Simulation summary

crystal, system, method, remark, "log₁₀[r(1 Torr, 25 °C)/s⁻¹] for reaction from the gas phase (r per free site)", "log₁₀[r(1 Torr, 250 °C)/s⁻¹] for reaction from the gas phase (r per free site)", "log₁₀[r(1 Torr, 600 °C)/s⁻¹] for reaction from the gas phase (r per free site)"
α-cristobalite SiO2(101) with a surface NH2 density of 4.9 nm⁻², "etch step (*O)SiF3 + HCl(g) → *OH + SiClF3(g) (HCl breaking the last Si-O back bond; once the site has reacted with 2 HF), 1.63 nm² cell", transition-state theory on RPBE//r2SCAN+rVV10, "r2SCAN+rVV10 missed its lab check on barriers; a higher saddle may lie on the way; the surface is metastable, as it has a lower form", -23.8, -12.7, -6.8